Simulation summary

- transition state of the gas-phase protolysis NiCl2 + CH3C(O)OH → Ni(CH3C(O)O)Cl + HCl, triplet path: ωB97X-D3(BJ) r(H–Cl) for the bond being formed 1.45 Å, Mayer bond order of the developing hydrogen–chlorine bond 0.64
- transition state for the protolysis reaction ReCl5 + HN(CH3)2 → Re(N(CH3)2)Cl4 + HCl in the gas phase, triplet path: ωB97X-D3(BJ) r(H–Cl) for the bond being formed 1.42 Å, Mayer bond order of the developing hydrogen–chlorine bond 0.69
- Al(CH3)2Cl···(CH3)3CNH2 reactant complex on the gas-phase protonolysis pathway to Al((CH3)3CNH)(CH3)2 + HCl, singlet: ωB97X-D3(BJ) hydrogen–chlorine distance for the bond that the reaction forms 2.82 Å, H-Cl MBO (bond formed on reaction) 0.00
- SiCl3F + HF → SiCl2F2 + HCl TS (protolysis, gas phase), singlet path: ωB97X-D3(BJ) r(H–Cl) for the bond being formed 1.69 Å, Mayer bond order of the developing hydrogen–chlorine bond 0.34